First-principles data

crystal & symmetry & case & lab value & method & calculated band-gap energy [eV] \\
\hline
AlIn3N8Sc2Y2 & P2, No. 3 & - & - & B3LYP & 2.52 \\
t-O2Zr & - & - & band gap 5.8 eV (tetragonal) & HSEsol & 5.66 \\
Cu3Ni & Pmm2, No. 25 & - & Cu0.75Ni0.25 (alloy, Fm-3m): band gap 0 eV (metallic, no gap) & vdW-DF & 0.00 \\
CrPtSe4 & P2/m, No. 10 & - & - & r2SCAN & 0.00 \\
BaGa5 & P6/mmm, No. 191 & - & - & PBEsol & 0.00 \\
Hf2S8TiZr & I-42m, No. 121 & - & - & PBE & 0.66 \\
Al3PtRu4Ti2 & R3m, No. 160 & -3% strain applied along the [0001] axis & - & LDA & 0.00 \\
Al2AsSb & Cm, No. 8 & Cm site ordering, fraction of unlike pairs = 61% & - & PBEsol & 0.90 \\